Compound, Space group, Theory, Remark, Mixing enthalpy with respect to P4/mmm Sc2NiGa and P4/mmm Lu2NiGa [meV per atom]
LuScNiGa, I4/mmm, vdW-DF, doubtful: it includes the strain energy of another functional's geometry, 7.644